Calculated properties

| Crystal | Space group | System | Theory | Remark | Result |
|---|---|---|---|---|---|
| (110)-oriented ordered Cd₀.₅Zn₀.₅S surface | I4̄2d, no. 122 | film 7.9 angstroms in thickness | vdW-DF-cx | - | EA 3.73 eV |
| La3AgO6 | P2/m | Ra substituting for La (6-fold site), 1 in 12 | mBEEF | doubtful: it includes the strain energy of another functional's geometry | substitution energy 5.14 eV |